DFT results

tetragonal BaPdAgSb2 (space group I-4m2) was studied in r2SCAN+rVV10, where its 5p-projected electron count per Ba site in the occupied bands equals 6.0, its barium 5p band centre (filled states only, Fermi level at zero) equals -13.74 eV, its 4d-projected electron count per Pd site in the occupied bands equals 9.5, its palladium 4d band centre (filled states only, Fermi level at zero) equals -2.83 eV, its 4d-projected electron count per Ag site in the occupied bands equals 9.8 and its silver 4d band centre (filled states only, Fermi level at zero) equals -5.31 eV.